{"compound": "VS₂", "system": "nanosheet, +2% in-plane biaxial strain", "method": "r2SCAN", "electron affinity [eV]": 5.91}
{"compound": "LiO₄I", "system": "nanosheet", "method": "PBE0@PBE", "electron affinity [eV]": 4.66}
{"compound": "In₂PBr", "system": "nanosheet, +2.4% in-plane biaxial strain", "method": "HSE06@PBE", "electron affinity [eV]": 5.38}
{"compound": "RuNiCl6", "system": "sheet", "method": "AM05", "electron affinity [eV]": 5.66}